With DFT-r2SCAN, we obtain for interstitial N in Al6Re in Cmcm a relaxation volume (224-site supercell) of 9.8 Å³ and a distance from the defect atom to the nearest Al atom of 1.80 Å.
With HSE06 ΔSCF on r2SCAN+rVV10 geometries, we obtain for a surface Ti atom (bonded to 5 O, and to O of the adsorbate; 1.5 Å below the adsorbate-free surface's top heavy atom) beside the adsorbed product of the step O-H* + MoO2Cl2 → O-MoO2Cl* + HCl on anatase TiO2(001) hydroxylated to 4.7 terminal OH groups/nm² (surface coverage 0.78 nm⁻²) (remark: its lab check passed, but had no case like this; the real surface's full reconstruction is left out; its calibration, in a metal, may not carry over; the product may have lower forms; less sure for a transition metal in a compound) a core-level Ti 2p3/2 binding energy (from the vacuum level of the adsorbate-free surface, calibrated to one measured line) of 463.65 eV.
With r2SCAN+rVV10, we obtain for unsupported single-layer h-BN containing one N monovacancy (V_N) with a single P atom on it (the relaxed defect's two sides differ, and one is called the upper) (remark: only between two bound sites, not for getting free; leaving the opening costs more) a zero-point correction to the barrier to pass through the sheet from where it lands (from above) of 0.01 eV.
Calculations on As on Si's site next to S on O's site in α-quartz SiO2 in P3221 (charge -1) with DFT-r2SCAN yield a Bader charge of O (one atom 3.5 Å from the defect's centre) of -1.62 e, a Bader charge of O (one atom 3.6 Å from the defect's centre) of -1.62 e, a Bader charge of Si (one atom 3.7 Å from the defect's centre) of 3.21 e, a Bader charge of O (mean over 2 atoms 3.9 Å from the defect's centre) of -1.62 e, a Bader charge of Si (one atom 4.0 Å from the defect's centre) of 3.23 e and a Bader charge of O (mean over 2 atoms 4.2 Å from the defect's centre) of -1.62 e.
Calculations on a single O2 molecule in an interstitial position in amorphous 2:1 Ga-Zn oxide (void-adjacent site where it sits as triplet O2 in charge state 0, neither O bonded to a metal) with HSE06 (relaxed in HSE06) (remark: a learned potential made the glass; not checked against measurements, and a related check on crystals missed; one site in one model) yield an effective correlation energy U of -0.17 eV.
With r2SCAN-D4/SMD//B3LYP-D4 with no outer waters, we obtain for the electrode reaction [Fe(OH)2(H2O)4]⁺ + H⁺ + e⁻ ⇄ [Fe(OH)(H2O)5]⁺ in aqueous media (remark: the same calculation in ωB97M-V/SMD missed its lab check; the method's mean absolute error on like measurements is 0.26 V) a standard reduction potential vs SHE of 0.28 V.
With r2SCAN ΔSCF, we obtain for the O atom (of those within 4 Å) whose 1s level changes most at an O vacancy holding one H (charge +1) in amorphous phase of InGaZnO4 (270 K/ps quench) (remark: not checked against measurements; a learned potential made the glass; some sites include a lasting rearrangement of the glass) a scatter (1σ) of the core-level O 1s binding-energy shift (over 24 sites) of 0.41 eV.
Calculations on an F atom (in C5H3F6O2; bonded to C; one of 6 alike) of reacted hexafluoroacetylacetone (enol) (turned into C5H3F6O2 (with H from the slab, on Si)) on fully H-covered Si(111) (one terminal H per top Si) (surface coverage 0.87 nm⁻²) with r2SCAN ΔSCF on r2SCAN+rVV10 geometries (remark: not checked against measurements; other products may be lower) yield a core-level F 1s binding-energy shift (relative to F bonded to C in gaseous Hhfac, 1.34 Å from its heavy neighbour) of -1.73 eV, an initial-state part of the F 1s shift (relative to F bonded to C in gaseous Hhfac, 1.34 Å from its heavy neighbour) of -0.81 eV and a final-state (screening) part of the F 1s shift (relative to F bonded to C in gaseous Hhfac, 1.34 Å from its heavy neighbour) of -0.92 eV.